First-principles data

Task: estimate the DFT (r2SCAN) result for an O atom (bonded to 1 In and 2 Ga; 2.63 Å from the defect) at an O vacancy (charge +2; the missing O was bonded to 2 In and 1 Ga; nearest metals In at 1.7 Å, Ga at 2.1 Å, In at 2.5 Å, Ga at 2.8 Å and Zn at 3.0 Å) in amorphous In-Ga-Zn-O (In:Ga:Zn = 2:3:1) (remark: not checked against measurements; a learned potential made the glass; includes a lasting rearrangement of the glass; without the cell's charged background, about 0.2 eV higher per unit of positive charge; with the core hole its sign may differ).
Answer: O 1s binding energy shift without final-state effects, relative to the O average in the defect-free film 0.70 eV and initial-state O 1s core-level binding energy shift relative to the same atom in the defect-free structure 0.99 eV

Q: What does DFT (r2SCAN) give for an O atom (bonded to 3 In; 2.68 Å from the defect) at an O vacancy holding one H (charge -1; as H on metal; the missing O was bonded to 3 In and 1 Zn; nearest metals In at 2.1 Å, In at 2.1 Å, Zn at 2.2 Å, In at 2.6 Å and Zn at 3.7 Å) in amorphous In-Ga-Zn-O (In:Ga:Zn = 10:1:1) (remark: not checked against measurements; a learned potential made the glass; it may ionize in a larger cell; metals trap two of the electrons, and in HSE06 such forms are almost never as stable as charge +1; without the cell's charged background, about 0.2 eV higher per unit of positive charge; with the core hole its sign may differ)?
A: The O 1s binding energy shift without final-state effects, relative to the O average in the defect-free film is -0.23 eV and the initial-state O 1s core-level binding energy shift relative to the same atom in the defect-free structure is 0.04 eV.

Q: What does DFT (r2SCAN) give for an O atom (bonded to 3 Ga; 2.84 Å from the defect) at two interstitial H from a split H2 (charge 0; as one H on metal and a hydroxyl; the metals nearest to either H are Ga at 1.6 Å, Ga at 2.4 Å, Ga at 2.5 Å, Zn at 2.8 Å and Ga at 3.0 Å) in amorphous Ga-Zn oxide (Ga:Zn = 5:1) (remark: not checked against measurements; a learned potential made the glass; with the core hole its sign may differ)?
A: The O 1s binding energy shift without final-state effects, relative to the O average in the defect-free film is 0.00 eV and the initial-state O 1s core-level binding energy shift relative to the same atom in the defect-free structure is -0.21 eV.

Q: What does DFT (r2SCAN) give for an O atom (bonded to 4 In; 2.93 Å from the defect) at interstitial H (charge -1; as H on metal; nearest metals Zn at 1.8 Å, In at 2.0 Å, In at 3.3 Å, In at 3.3 Å and In at 3.4 Å) in amorphous ternary oxide containing indium and zinc in a mole ratio of 5 to 1 (remark: not checked against measurements; a learned potential made the glass; usually not the lowest form at this charge; without the cell's charged background, about 0.2 eV higher per unit of positive charge; with the core hole its sign may differ)?
A: The O 1s binding energy shift without final-state effects, relative to the O average in the defect-free film is 0.16 eV and the initial-state O 1s core-level binding energy shift relative to the same atom in the defect-free structure is -0.02 eV.

Task: estimate the DFT (r2SCAN) result for an O atom (bonded to 2 In and 1 Ga; to 2 In and 2 Ga without the defect; 2.58 Å from the defect) at interstitial H (charge -1; as H on metal; nearest metals Ga at 1.7 Å, In at 2.1 Å, In at 2.1 Å, In at 2.9 Å and Ga at 3.2 Å) in amorphous In-Ga-Zn-O (In:Ga:Zn = 3:2:1) (remark: not checked against measurements; a learned potential made the glass; usually not the lowest form at this charge; without the cell's charged background, about 0.2 eV higher per unit of positive charge; with the core hole its sign may differ).
Answer: O 1s binding energy shift without final-state effects, relative to the O average in the defect-free film -0.06 eV and initial-state O 1s core-level binding energy shift relative to the same atom in the defect-free structure 0.14 eV

Q: What does DFT (r2SCAN) give for an O atom (bonded to 2 In and 2 Zn; 2.06 Å from the defect) at interstitial H (charge -1; as a hydroxyl; nearest metals In at 2.4 Å, In at 2.6 Å, Zn at 2.7 Å, Zn at 2.7 Å and In at 2.8 Å) in amorphous In-Zn oxide (In:Zn = 2:1) (remark: not checked against measurements; a learned potential made the glass; it may ionize in a larger cell; metals trap two of the electrons, and in HSE06 such forms are almost never as stable as charge +1; without the cell's charged background, about 0.2 eV higher per unit of positive charge; with the core hole its sign may differ)?
A: The O 1s binding energy shift without final-state effects, relative to the O average in the defect-free film is -0.01 eV and the initial-state O 1s core-level binding energy shift relative to the same atom in the defect-free structure is -0.01 eV.

Q: What does DFT (r2SCAN) give for an O atom (bonded to 1 In and 2 Zn; to 2 In and 2 Zn without the defect; 3.43 Å from the defect) at an O vacancy with one H 2.6 Å away (charge -1; as H on metal; the missing O was bonded to 2 In and 2 Zn; the metals nearest to the vacant site are In at 1.6 Å, In at 1.9 Å, Zn at 2.6 Å, Zn at 2.7 Å and Zn at 2.9 Å) in amorphous In-Ga-Zn-O (In:Ga:Zn = 5:1:6) (remark: not checked against measurements; a learned potential made the glass; it may ionize in a larger cell; metals trap two of the electrons, and in HSE06 such forms are almost never as stable as charge +1; without the cell's charged background, about 0.2 eV higher per unit of positive charge; with the core hole its sign may differ)?
A: The O 1s binding energy shift without final-state effects, relative to the O average in the defect-free film is -0.55 eV and the initial-state O 1s core-level binding energy shift relative to the same atom in the defect-free structure is -0.57 eV.

Q: What does DFT (r2SCAN) give for an O atom (bonded to 1 In, 1 Ga and 1 Zn; 3.31 Å from the defect) at an O vacancy with one H 4.3 Å away (charge +1; as H on metal; the missing O was bonded to 2 In and 1 Ga; the metals nearest to the vacant site are Ga at 1.9 Å, In at 2.4 Å, In at 2.9 Å, Zn at 3.3 Å and Zn at 4.0 Å) in reduced-density amorphous InGaZnO4 (ρ = 4.75 g cm⁻³) (remark: not checked against measurements; a learned potential made the glass; without the cell's charged background, about 0.2 eV higher per unit of positive charge; with the core hole its sign may differ)?
A: The O 1s binding energy shift without final-state effects, relative to the O average in the defect-free film is 0.27 eV and the initial-state O 1s core-level binding energy shift relative to the same atom in the defect-free structure is 0.01 eV.

Task: estimate the DFT (r2SCAN) result for an O atom (bonded to 2 In and 2 Ga; 2.84 Å from the defect) at an O vacancy (charge 0; the missing O was bonded to 1 In and 2 Ga; nearest metals In at 1.5 Å, Ga at 1.8 Å, Ga at 2.5 Å, Ga at 3.0 Å and Ga at 3.6 Å) in amorphous ternary oxide containing indium and gallium in a mole ratio of 1 to 1 (remark: not checked against measurements; a learned potential made the glass; with the core hole its sign may differ).
Answer: O 1s binding energy shift without final-state effects, relative to the O average in the defect-free film 0.74 eV and initial-state O 1s core-level binding energy shift relative to the same atom in the defect-free structure 0.07 eV

Task: estimate the DFT (r2SCAN) result for an O atom (bonded to 2 Ga and 1 Zn; 2.69 Å from the defect) at interstitial H (charge -1; as H on metal; nearest metals Ga at 1.5 Å, Ga at 2.5 Å, Ga at 2.8 Å, Ga at 3.0 Å and Ga at 3.1 Å) in amorphous Ga-Zn oxide (Ga:Zn = 2:1) (remark: not checked against measurements; a learned potential made the glass; usually not the lowest form at this charge; without the cell's charged background, about 0.2 eV higher per unit of positive charge; with the core hole its sign may differ).
Answer: O 1s binding energy shift without final-state effects, relative to the O average in the defect-free film -0.21 eV and initial-state O 1s core-level binding energy shift relative to the same atom in the defect-free structure -0.02 eV

Task: estimate the DFT (r2SCAN) result for an O atom (neighbours In at 2.06 Å (which has 5 O), In at 2.14 Å (5 O), In at 2.36 Å (6 O), In at 2.42 Å (6 O); 3.62 Å from the defect) at an O vacancy (charge +2; the missing O was bonded to 4 In; nearest metals In at 2.1 Å, In at 2.2 Å, In at 2.4 Å, In at 2.6 Å and In at 3.5 Å) in amorphous ternary oxide containing indium and gallium in a mole ratio of 3 to 1 (remark: not checked against measurements; a learned potential made the glass; the structure isn't a minimum in HSE06; without the cell's charged background, about 0.2 eV higher per unit of positive charge; with the core hole its sign may differ).
Answer: O 1s binding energy shift without final-state effects, relative to the O average in the defect-free film 0.40 eV and initial-state O 1s core-level binding energy shift relative to the same atom in the defect-free structure 0.50 eV

Q: What does DFT (r2SCAN) give for an O atom (neighbours Ga at 1.84 Å (which has 4 O), In at 2.18 Å (6 O), In at 2.20 Å (5 O); 2.19 Å from the defect) at an O vacancy (charge +2; the missing O was bonded to 2 In and 1 Ga; nearest metals In at 2.0 Å, In at 2.1 Å, Ga at 2.4 Å, In at 2.9 Å and Ga at 3.4 Å) in amorphous ternary oxide containing indium and gallium in a mole ratio of 2 to 1 (remark: not checked against measurements; a learned potential made the glass; includes a lasting rearrangement of the glass; without the cell's charged background, about 0.2 eV higher per unit of positive charge; with the core hole its sign may differ)?
A: The O 1s binding energy shift without final-state effects, relative to the O average in the defect-free film is 0.27 eV and the initial-state O 1s core-level binding energy shift relative to the same atom in the defect-free structure is 0.39 eV.